| Compound | Space group | Case | Functional | Remark | Result |
|---|---|---|---|---|---|
| borophosphosilicate glass with three B and two P to 14 Si (modelled as Si28B6P4O75) | - | reaction P-O + CH3OH → P-OCH3 + H-O of one molecule with one P-O bond, at one 1.57 Å bond picked as typical, with the attacked P bonded to 4 O, and the leaving O to 1 P and 1 Si at an angle of 123° to the bond, before the molecule comes | r2SCAN+rVV10 | the glass is a bond-switching model | attacked-P Bader charge 3.77 e; Bader charge on the leaving O atom -1.59 e |
| a-Hf2Si2O5N2 | - | reaction Si-N + H2 → Si-H + H-N of one molecule with one Si-N bond, single representative site, d(Si–N) = 1.69 Å, attacked Si coordination: 2 O + 2 N, leaving N coordination: 3 Si, ∠Si–N–Si = 120° and 151° to the breaking bond | r2SCAN+rVV10 | a learned potential made the glass | zero-point energy correction to the pre-reaction complex energy (relative to the free gas and the empty glass) 0.09 eV |
| o-HfO2 | Pca21 | Mg_Hf–Ta_Hf center, charge -2, spin 1/2, about C1 symmetry, nucleus: Hf with 7 O at 2.05 to 2.25 Å, 3.56 Å from the atom with the most spin | DFT-HSE06 | the electron may be partly the host's own | ∫(ρ↑ − ρ↓) dV over the atom's Voronoi cell 0.003 electrons; d-orbital spin population in the atom's PAW sphere 0.003 electrons |
| amorphous mixed oxide of indium, gallium and zinc in the atomic proportions 1:1:4 | - | O atom (of those within 4 Å) whose 1s level changes most at an O vacancy (charge +2) | LAK on r2SCAN geometries | such values missed their lab check; a learned potential made the glass; some sites include a lasting rearrangement of the glass | mean absolute value of C_Q(O-17) over the 4 sites bonded to 4 Zn 1.63 MHz |
| Co interstitial in a-WO3 | - | εF = Eg/2, referenced to the VBM | DFT-r2SCAN | not checked against measurements; a learned potential made the glass | charge state with the lowest formation energy 2 e |
| decomposition of adsorbed W(C2H5)F to adsorbed WF and adsorbed C2H5 on the W(110) surface | - | - | harmonic transition-state theory on r2SCAN+rVV10//rev-vdW-DF2 | the same calculation in rev-vdW-DF2 missed its lab check on barriers | log10(kf/s⁻¹) at 200 °C 4.2; log10(kf/s⁻¹) at 300 °C 5.7; log10(kf/s⁻¹) at 400 °C 6.8; log10 of the reverse rate constant in s⁻¹ at 300 °C, per site at unit coverages 4.5 |
| aluminum-doped α-Ga2O3, R-3c, with Al substituting for 1.56% of the Ga atoms (6.5×10²⁰ /cm³) | - | periodic array of neutral dopants, at the undoped r2SCAN lattice, site symmetry 3 | DFT-r2SCAN | not checked against measurements | average bond length around Al 1.934 Å; smallest interatomic separation between Al and its nearest neighbors (NN) 1.880 Å; largest distance from Al to a nearest neighbor 1.988 Å; off-centre displacement of aluminum 0.06 Å; average distance from the original host atom to its nearest neighbors before substitution 1.999 Å |
| ZnInGaO4 | R3m | Ir_Zn, ordered host, defect charge +3, carrier scattering of phonons omitted, direction-averaged | PBEsol (partly with r2SCAN force constants) + T-matrix and Boltzmann transport | the same calculation in r2SCAN missed its lab check on dopants that give free carriers; the defect's scattering is probably a little low; the real, disordered material conducts heat much less well | phonon thermal conductivity at 300 K and a defect density of 1 × 10¹⁷ cm⁻³ 22.7 W/m·K; lattice thermal conductivity at 300 K for a defect concentration of 1 × 10¹⁸ cm⁻³ 22.6 W/m·K; phonon thermal conductivity at 300 K and a defect density of 1 × 10¹⁹ cm⁻³ 21.1 W/m·K; 300 K lattice thermal conductivity at a defect density of 1E20 cm-3 15.4 W/m·K; κ_lat(300 K) at a defect concentration of 1×10²¹ cm⁻³ 7.91 W/m·K |
| Al(N(CH3)2)2(EtCp)(ads) → Al(N(CH3)2)2(ads) + EtCp(ads) on RuAl(110) with mixed Al/Ru termination | - | - | harmonic transition-state theory on rev-vdW-DF2 | this method missed its lab check on barriers; an adsorbate's ring lies on the surface, and has nearly left its metal | log10(kf/s⁻¹) at 200 °C 5.9; log10(kf/s⁻¹) at 300 °C 7.3; log10(kf/s⁻¹) at 400 °C 8.3 |
| gas-phase dissociative ionization e⁻ + MoCpH(CO) → MoCpH + CO⁺ + 2 e⁻ | - | - | CCSD(T)//ωB97X-D3(BJ) | not checked against measurements; some of this molecule's thresholds have a large triples correction; a ground state's spin is unsure | thermodynamic energy threshold E_thr at 0 K 15.85 eV |
| amorphous mixed oxide of indium, gallium and zinc in the atomic proportions 1:1:2 | - | hydroxyl's O at interstitial H (charge +1) | LAK with a full core hole on r2SCAN geometries | such values missed their lab check; a learned potential made the glass; some sites include a lasting rearrangement of the glass | E_centroid (O K-edge XAS, 528–548 eV, 1 eV broadening, calibrated to expt. ZnO peak, avg. of the 9 sites bonded to 1 In + 2 Zn) 539.38 eV; O K-edge XAS centroid (528–548 eV, 1 eV broadening, calibrated to the measured ZnO peak, averaged over the 3 O sites bonded to 3 Zn) 539.49 eV; E_onset(defect) − E_onset(defect-free) for the O K edge of the same atom, averaged over 34 sites 1.94 eV; O K-edge absorption onset shift relative to the same atom without the defect, minimum over 34 sites 0.94 eV; maximum signed shift among 34 sites of the O K-edge NEXAFS onset from that of the same atom in the defect-free cell 2.53 eV; 1σ dispersion of the change in onset position of the oxygen K absorption edge over 34 sites 0.35 eV |
| rs-AlN with 8.33 cation% Ga and 8.33 cation% Gd | - | fully relaxed, single Al40Ga4Gd4N48 SQS | r2SCAN+rVV10 | - | Bader charge of Al (average) 2.53 e; Bader charge of Gd (average) 1.89 e; Bader charge of Ga (average) 1.73 e; Bader charge of N (average) -2.41 e |
| zinc-blende AlSb | - | O_i, electrically neutral, 1x10^20 defects/cc | r2SCAN + T-matrix and Boltzmann transport | this method missed its lab check; rough, as an atom is too loosely held to be harmonic | κL (300 K, massless defect, IFC perturbation only) 28.5 W/m·K |
| elementary step Ti(CH3)Cl3* → TiCl3* + CH3* on the Si-terminated C54-TiSi2(111) slab bearing 3.7 N(CH3)2 species per nm² | - | slab area 1.36 × 10⁻¹⁴ cm² per cell | harmonic transition-state theory on RPBE//rev-vdW-DF2 | the barrier may be far too high, as the path may not begin at the reactant's lowest pose; any barrier to entering the layer is left out; may be too fast, as any rise to the separated fragments isn't counted | log10 of the reactive sticking probability at 300 °C, assuming no blocking by the layer -14.2 |
| clean NiSi(010) (Pnma setting, b the shortest axis) | - | C atom (bonded to 3 C and Ru) of intact adsorbed Ru(EtCp)2, surface coverage 0.44 nm⁻² | RPBE ΔSCF on r2SCAN+rVV10 geometries | its lab check passed, but had no case like this; the thin slab distorts; the surface is metastable, as it has a lower form; partly dissociated, with a bond stretched by over 18% | BE(C 1s) relative to the Fermi edge with single-line experimental calibration 284.74 eV |
| rutile (TiO2) | - | W_Ti, charge 0, spin 1, about Cs symmetry, nucleus: O with 2 Ti at 1.96 to 2.02 Å and 1 W at 1.98 Å, 3.47 Å from the atom with the most spin, mean of 2 alike | DD-PBE0 on HSE06 geometries | - | isotropic part of the ¹⁷O hyperfine tensor 0.77 MHz; uniaxial hyperfine constant b of the oxygen-17 nucleus (A∥ = a + 2b) -3.05 MHz; ¹⁷O quadrupolar coupling constant CQ -1.58 MHz; ∫(ρ↑ − ρ↓) dV over the atom's Voronoi cell 0.045 electrons |
| amorphous Ga-Zn oxide (Ga:Zn = 1:2) | - | O atom (bonded to 4 Zn; 3.09 Å from the defect) at an O vacancy holding one H (charge -1; as H on metal; the missing O was bonded to 1 Ga and 2 Zn; nearest metals Zn at 1.4 Å, Ga at 1.6 Å, Zn at 2.3 Å, Zn at 3.2 Å and Zn at 3.3 Å) | LAK on r2SCAN geometries | such values missed their lab check; a learned potential made the glass; metals trap two of the electrons, and in HSE06 such forms are almost never as stable as charge +1 | oxygen-17 quadrupolar coupling C_Q 2.71 MHz |
| diamond-cubic Ge | Fd-3m | Al on Ge's site next to S on Ge's site, at the measured lattice, charge +1, atom: S with 1 Al at 2.44 Å and 3 Ge at 2.50 to 2.51 Å, part of the defect | DFT-r2SCAN | - | net Bader charge on S in the ground state -0.98 e |
| loss of an H atom from surface-bound Mo((CH3)3CN)2(N(CH3)2)2, leaving Mo((CH3)3CN)2(CH3NCH2)(N(CH3)2)* and H* on Mo(110) with a 14.3 Si/nm² precoverage | - | slab area 1.75 × 10⁻¹⁴ cm² per cell | r2SCAN+rVV10//rev-vdW-DF2 | this method puts whole depositions too far uphill; an adsorbed state may be short-lived; the surface itself rearranges | reaction energy E_rxn, non-interacting separate adsorbates -0.52 eV |
| wurtzite AlN | - | Li_Al–S_N center, lowest-energy structure taken separately for each charge | DFT-HSE06 | not checked against measurements | relaxation volume in charge state 0 12.9 Å³; rate of change of formation energy with (001) in-plane biaxial tensile strain at charge 0 -301 meV/%; rate of change of the formation energy with uniaxial-stress tensile strain along [100], q = 0, lowest value over orientations -114 meV/%; strain derivative of the defect formation energy for uniaxial stress along [100] (tensile strain positive), charge state 0, maximum over defect orientations -103 meV/% |
| α-cristobalite SiO2(101) surface with 4.9 single silanol groups per nm² | - | band of the bend of OH bonded to Si (mixed with the Si-O stretch of OH bonded to Si; motion of the slab's own bonds; 2 modes per cell) at the reacting site before the step O-H* + HfCp2Me2 → O-Hf(C5H5)2Me* + CH4, computational cell 1.6 nm² in area | r2SCAN+rVV10 | not checked against measurements | integrated IR absorption intensity per cell, polarised along the surface normal 7.6 km/mol |
| monoclinic ZrO2 | P21/c | Ir on Zr's site, charge +1, spin 1, about C1 symmetry, nucleus: Ir with 6 O at 1.85 to 2.05 Å, part of the defect and with the most spin | DD-PBE0 on HSE06 geometries | transition-metal guests' couplings missed their lab check; the ground state is unsure; much of the isotropic part may be the PAW potential's error; the PAW potential made test molecules' isotropic parts too large; the orbital term is left out, and may be large; the isotropic part lacks core polarization | isotropic ¹⁹³Ir hyperfine coupling a -77.5 MHz |
| amorphous Ga-Zn oxide (Ga:Zn = 1:5) | - | O atom (bonded to 1 Ga and 3 Zn; 2.59 Å from the defect) at an O vacancy holding one H (charge -1; as H on metal; the missing O was bonded to 4 Zn; nearest metals Zn at 1.6 Å, Zn at 1.7 Å, Zn at 1.7 Å, Zn at 2.2 Å and Zn at 3.5 Å) | HSE06 on r2SCAN geometries | such values missed their lab check; a learned potential made the glass; metals trap two of the electrons, and in HSE06 such forms are almost never as stable as charge +1 | oxygen-17 quadrupolar coupling C_Q -3.22 MHz |
| shorted FeCAP made of (001)-oriented Pca21 HfO2 and Mo(110) electrodes | - | 8 cation planes thick, bcc Mo strained to fit the film, abrupt single-domain model, polarization counted from cubic fluorite, with 1/2 O removed for each outermost cation at its top interface, polarized away from the top interface | LDA on r2SCAN+rVV10 geometries | not checked against measurements; includes any change in the interface's reconstruction | uncorrected oxygen removal energy at the stoichiometric interface with respect to O2 at 0 K 4.71 eV per O removed |